| Formula | Symmetry | System | Theory | Ionisation energy [eV] |
|---|---|---|---|---|
| AgCuIn2S4 | I-42m | (100) surface, 8.5 Å film | HSE06 | 6.60 |